Simulation summary

As_Si at the a-Ti0.50Si0.50/Si contact (plane 4, site 1, 4 Si neighbours, sample 14)
functional: r²SCAN (VASP, relaxed)
ΔE_seg (bulk reference): -0.3 eV
change in electron Schottky barrier height: -0.461 eV
volume expansion caused by the dopant: 3.01 Å^3